DFT results

Q: What does DFT (r2SCAN) give for trigonal F6GaNaSi in P312?
A: The mh* (ab plane) is 2.1 m_0 and the m*h,∥c is 1.5 m_0.

Q: What does r2SCAN+U give for AcNiOsO6 in P312?
A: The mh* (ab plane) is 4.3 m_0 and the m*h,∥c is 13 m_0.

Q: What does r2SCAN+rVV10 give for orthorhombic CuRb2Se4Ta in Fddd?
A: The effective hole mass parallel to a is 0.92 m_0, the hole effective mass along b is 3.6 m_0 and the m*h,∥c is 36 m_0.

Q: What does DFT (r2SCAN) give for monoclinic F6GaGeTl in C2?
A: The hole effective mass along b is 6.1 m_0, the m* of holes at 6° from the c-axis is 8.5 m_0 and the effective hole mass along a direction tilted 6° from the normal to the b–c plane is 15 m_0.

Task: estimate the DFT (r2SCAN) result for tetragonal Ba2CuF6 in I4/mmm.
Answer: mh* (ab plane) 1.2 m_0

Task: estimate the r2SCAN+rVV10 result for monoclinic Cl6CsHTc in Cm.
Answer: hole effective mass along b 2.2 m_0

Task: estimate the r2SCAN+rVV10 result for TlSmGeS4 in P21/m.
Answer: hole effective mass along b 0.49 m_0, mh at 19° to [100] 2.8 m_0 and mh* (19° from c*) 3.3 m_0

Task: estimate the DFT (r2SCAN) result for monoclinic Na2PuS4Sc in P2/m.
Answer: mh at 4° to [100] 8.4 m_0, hole effective mass along b 24 m_0 and mh* (4° from c*) 40 m_0

Q: What does r2SCAN+rVV10 give for orthorhombic AsInSi in Imm2?
A: The effective hole mass parallel to a is 0.10 m_0, the m*h,∥c is 0.44 m_0 and the hole effective mass along b is 2.1 m_0.

Q: What does r2SCAN+rVV10 give for RaCaCl4 in P2/c?
A: The hole effective mass mh* normal to the (001) plane is 3.1 m_0 and the effective hole mass parallel to a is 6.8 m_0.

Q: What does r2SCAN+U give for orthorhombic O20P6V3 in C2221?
A: The hole effective mass along b is 16 m_0, the effective hole mass parallel to a is 18 m_0 and the m*h,∥c is 49 m_0.

Task: estimate the r2SCAN+U result for orthorhombic CrHO8Se3 in Pnma.
Answer: effective hole mass parallel to a 2.4 m_0 and m*h,∥c 3.3 m_0

Q: What does r2SCAN+rVV10 give for C8H18N4O4 in P21/c?
A: The effective hole mass along a direction tilted 2° from the normal to the b–c plane is 4.3 m_0, the hole effective mass along b is 25 m_0 and the m* of holes at 2° from the c-axis is 32 m_0.

Q: What does r2SCAN+rVV10 give for triclinic C12H11Cl2N3Zn in P-1?
A: The hole eff. mass (2° from [01−1]) is 2.0 m_0 and the mh at 6° to [100] is 10 m_0.

Q: What does DFT (r2SCAN) give for orthorhombic CaO6Pt3 in Cmmm?
A: The m*h,∥c is 0.30 m_0, the hole effective mass along b is 20 m_0 and the effective hole mass parallel to a is 32 m_0.

Task: estimate the r2SCAN+rVV10 result for Na2HgZnBr6 in R32.
Answer: mh* (ab plane) 1.1 m_0 and m*h,∥c 40 m_0

Task: estimate the r2SCAN+rVV10 result for monoclinic Ba2Ce3S8 in C2/m.
Answer: mh at 10° to [100] 1.7 m_0, hole effective mass along b 1.8 m_0 and mh* (10° from c*) 5.2 m_0

Task: estimate the DFT (r2SCAN) result for triclinic K4O21Te2U5 in P-1.
Answer: mh at 2° to [100] 3.4 m_0, hole effective mass at 10° from the normal to the ac plane 4.1 m_0 and hole effective mass mh* normal to the (001) plane 50 m_0

Task: estimate the r2SCAN+rVV10 result for orthorhombic S2Se2TaTl3 in Fmm2.
Answer: effective hole mass parallel to a 0.36 m_0, m*h,∥c 0.78 m_0 and hole effective mass along b 1.9 m_0

Task: estimate the r2SCAN+rVV10 result for triclinic C14H14BrF3O2 in P-1.
Answer: hole eff. mass (3° from [111]) 5.4 m_0

Task: estimate the DFT (r2SCAN) result for monoclinic Ho2Li3S6Sm in C2/m.
Answer: hole effective mass mh* normal to the (001) plane 0.45 m_0, effective hole mass parallel to a 2.2 m_0 and hole effective mass along b 2.2 m_0

Q: What does DFT (r2SCAN) give for Na5YW4O16 in I41/a?
A: The mh* (ab plane) is 14 m_0 and the m*h,∥c is 12 m_0.

Q: What does DFT (r2SCAN) give for monoclinic Ba3O6W in C2/m?
A: The effective hole mass along a direction tilted 3° from the normal to the b–c plane is 1.6 m_0, the m* of holes at 3° from the c-axis is 1.9 m_0 and the hole effective mass along b is 3.1 m_0.

Task: estimate the r2SCAN+rVV10 result for tetragonal LiNa2Se4Ta in P-42m.
Answer: mh* (ab plane) 5.1 m_0 and m*h,∥c 1.6 m_0